First-principles data

WC-type ZrSe (P-6m2)
functional: DFT-LDA
ΔH_f: -1.52 eV per atom

Ta4Se3S5 (Cm), Cm order with 50% unlike pairs
functional: TM
remark: doubtful: it includes the strain energy of another functional's geometry
ΔH_f: -1.01 eV per atom

CoFe₄Si₂ (R-3m)
functional: BEEF-vdW
remark: doubtful: it includes the strain energy of another functional's geometry
ΔH_f: -0.30 eV per atom

Pd6NiSn (P4/mmm)
functional: r²SCAN
ΔH_f: -0.20 eV per atom

Pb₄CdSe₃Te₂ (Cm)
functional: r²SCAN
ΔH_f: -0.58 eV per atom

SbICl₆ (P-42₁m)
functional: rev-vdW-DF2
ΔH_f: -0.61 eV per atom

NiCoCl₆ (R-3m)
functional: r2SCAN+rVV10
remark: doubtful: it includes the strain energy of another functional's geometry
ΔH_f: -0.82 eV per atom

GaInHf₆N (P3m1)
functional: PET-OMat-S (machine-learned potential)
ΔH_f: -0.56 eV per atom

GaNi₆Mn (P-6m2)
functional: r²SCAN
ΔH_f: -0.21 eV per atom

Sn₂HfS₄Se₂ (C2/m)
functional: r2SCAN+D3(BJ)
ΔH_f: -0.89 eV per atom

SnNiCu₄ (C2)
functional: HSE
ΔH_f: -0.02 eV per atom

PbBePSb (Cc)
functional: GGA-PBEsol
ΔH_f: 0.08 eV per atom

Ti4Ag3Au5 (I4mm), I4mm order with 40% unlike pairs
functional: GGA-PBEsol
ΔH_f: -0.21 eV per atom

CsCdGaP2 (C2/m)
functional: WC
remark: doubtful: it includes the strain energy of another functional's geometry
ΔH_f: -0.34 eV per atom

RuCo₅Mo₂ (Amm2)
functional: r²SCAN
remark: doubtful: it includes the strain energy of another functional's geometry
ΔH_f: 0.12 eV per atom

Co₂Ru₂NbTa (Imm2)
functional: GGA-PBEsol
ΔH_f: -0.14 eV per atom